| crystal | case | functional | remark | result |
|---|---|---|---|---|
| HCOO adsorbed on the (0001) surface of ruthenium precovered with 1.3 dmpd per nm² | 1.59 nm² cell, dmpd: 2,4-dimethylpentadienyl | RPBE//rev-vdW-DF2 | the same calculation in rev-vdW-DF2 missed its lab check on clean surfaces | energy of formation from H2O(g), CH4(g) and H2(g) 1.56 eV |
| carbon interstitial near the interface of nitrided SiO2 on polar 4H-SiC surfaces | 0.6 Å into the amorphous SiO2 from interface 2, the C face, (000-1), of 4H-SiC against nitrided SiO2, bonded to 1 N + 1 O + 1 Si at charge +2, bonded to 1 N + 1 O + 2 Si at charge -2, Fermi level at the VBM of 4H-SiC, against graphite | HISS | one site in one model; its depth differs with its charge; not checked against measurements | formation energy (q = +1) 2.91 eV |
| V_Ga near the HfO2/GaAs(110) interface | 3.3 Å into the GaAs from interface 2, the lower (110) face of GaAs against HfO2, at a site bonded to 4 As, Fermi level at the VBM of GaAs, against α-Ga | HSE06 | one site in one model; a hybrid's energy for a metal is a doubtful reference; not checked against measurements | formation energy (q = 0) 3.68 eV; formation energy (q = -2) 4.15 eV; formation energy (q = -3) 4.80 eV |
| Ta((CH3)3CN)(N(CH3)2) adsorbed on Al-terminated Al3Ta(110) precovered with 17.2 Al per nm² | surface cell area 1.4 nm² | r²SCAN+rVV10//rev-vdW-DF2 | the same calculation in rev-vdW-DF2 missed its lab check on clean surfaces; the surface itself rearranges | energy of formation from Ta(s), CH4(g), NH3(g) and H2(g) 4.10 eV; adsorption energy relative to that on the clean surface (positive = destabilized) 0.61 eV |